Calculated properties

| Crystal | Symmetry | System | Functional | Result |
|---|---|---|---|---|
| Ru₂PdPtO₈ | Immm | - | PBEsol+DMFT | largest paramagnetic-state d-shell local moment at long times 1.349 μ_B; max. d-shell μ_inst 1.948 μ_B |
| K2MgGeO4 | I-4 | - | r2SCAN meta-GGA | minimum optical phonon frequency ω_min at the Γ point (imaginary modes negative) 92.63 cm-1; average electronic part of the relative permittivity 2.660; directionally averaged long-wavelength refractive index 1.631; refractive index difference ne − no -0.011 |
| Ga3Al3P4Bi2 | Pmm2 | - | r2SCAN meta-GGA | harmonic average of the effective mass of holes over crystal directions 0.199 m0 |
| YNiAs | P63mc | on the lattice of YPdAs | r2SCAN meta-GGA | mean nearest-neighbour distance 2.681 Å; mean distance between the nickel site and the 3 closest atoms 2.489 Å |